Simulation summary

ordered Al₀.₇₅Ga₀.₂₅P (#215), +1.5% uniaxial deformation along [001], cell otherwise fixed; PBEsol; elastic strain energy 1.845 meV per atom; uniaxial normal stress (compression negative) 1.920 GPa
AlB₅P₆ (#38); PET-OMat-S+D3(BJ) (machine-learned potential); volume 17 Å3/atom